Compound  Space group  Functional  Calculated VBM–CBM gap [eV]
trigonal potassium gold sulfide (KAu$_{3}$S$_{2}$)  P-3m1  HSE06  2.76